Mo (No. 229), freestanding 4.91 nm (110) film, 22 atomic layers thick, [001] transport direction, T = 300 K | PBEsol + non-self-consistent spin-orbit coupling on rescaled r2SCAN geometries (remark: not checked against measurements) | width-normalized ballistic conductance: 79.8 G₀/nm | ballistic conductance per unit cross-sectional area: 1.27 ×10¹⁵ S/m² | ballistic conductance per area normalized to the bulk value: 0.980 | σ/σ_bulk (same constant τ): 0.898